DFT results

r2SCAN+D3(BJ)-ATM gives PdPtPTe3 in C2/m an average volume per atom of 22.9 A^3/atom.